First-principles data

With SevenNet-l3i5 (machine-learned potential), we obtain for Ga1 In1 O3 (Cm) a formation enthalpy of -1.62 eV atom⁻¹.
Calculations on potassium chloride (KCl) with LDA yield a formation enthalpy of -2.19 eV atom⁻¹. Measurements on it find a formation enthalpy of -436.7 kJ/mol (sylvite, 298 K).
With rev-vdW-DF2, we obtain for a sheet of W2MoS3Se3 (Cm) (1 layer) a formation enthalpy of -0.73 eV atom⁻¹.
With PBEsol, we obtain for purple plague (Al₂Au) a formation enthalpy of -0.46 eV atom⁻¹. As measured, Al2Au (Fm-3m) has a formation enthalpy of -30.2 kcal/mol, or -0.437 eV/atom (298 K).